Computed values

Cs4ZnAs2 (R-3m), (11-20) surface, 12.3 Å film by r²SCAN -> ionization energy 2.26 eV
Ti5Ru (P4/mmm), (110) surface, 8.5 Å film by r²SCAN -> work function 4.14 eV
Ir₄Al₂InSn₃ (Pm, #6) by PBEsol+SOC (remark: doubtful: it includes the strain energy of another functional's geometry) -> energy of mixing from Ir4In3Sn3 and Ir4Al3Sn3 in the P2/m structure -4.226 meV/atom
Y₂Fe₂In (P2/m, #10) by r²SCAN -> bulk modulus 84 GPa
Mg₂Ru₂Sn (P4/mbm, #127) by MACE-MPA-0 (machine-learned potential) -> elastic constant C44 42.73 GPa, Poisson's ratio (Hill average) 0.327, longitudinal speed of sound in a polycrystal 4.748 km/s, transverse speed of sound in a polycrystal 2.405 km/s, elastic Debye temperature 304.6 K
WAl₁₂ (Im3̄, #204), Rh on the W site (Rh_W), 1-in-4 replacement by GGA-PBEsol (remark: doubtful) -> density of states within about 0.4 eV of the Fermi level 0.300 states/eV per atom
CrNiP (P6̄2m, #189), neutral P vacancy (V_P) (3-fold site), 27-site supercell, all Δμ = 0 relative to the elemental phases by r²SCAN (remark: doubtful) -> defect formation energy 3.75 eV
CaPdAuAl₂ (Fmm2, #42) by HSE12s+SOC -> calculated band gap 0.00 eV
Sr₂Ir₃CuGe₄ (C222, #21), Al on the Ge site (Al_Ge) (site 1 of 3), 1-in-12 replacement by PET-OMAD-S (machine-learned potential) -> substitution energy -0.24 eV
Mg₂Sc₂Au₃Zn (P4̄m2, #115), In on the Mg site (In_Mg), 1-in-8 replacement by r²SCAN+SOC -> density of states within about 0.4 eV of the Fermi level 0.440 states/eV per atom
Ru₂CoNi (P6̄m2, #187) by PBEsol+SOC -> density of states within about 0.2 eV of the Fermi level 1.101 states/eV per atom, largest spin moment on one atom 0.942 μB, largest orbital moment on one atom, in size 0.033 μB
SrAuZn (Pnma, #62) by r²SCAN -> density 8.190 g/cm³, mean distance to the nearest neighbour 2.870 Å, lattice constant a 7.716 Å, lattice constant b 4.657 Å, lattice constant c 7.897 Å, mean distance from Au to its 4 nearest neighbours 2.772 Å
V₉Cu(010) (Cmmm, #65), 7.9 Å thick film by HSE03 -> density of states within about 0.2 eV of the Fermi level 0.906 states/eV per atom
TaMoSi(101̄0) (P6̄2m, #189), 17.9 Å thick film by HSE -> work function 4.43 eV
CrMnO2F2 (Cmmm) by PBEsol+DMFT -> largest lasting moment of a d shell in the paramagnet 3.937 μB, largest instantaneous moment of a d shell 3.998 μB
Ti8MnCu3 (P4/mmm), Pt substituting for Cu (site 1 of 2), 1 in 12 by SCAN+rVV10 (remark: doubtful: it includes the strain energy of another functional's geometry) -> substitution energy -2.22 eV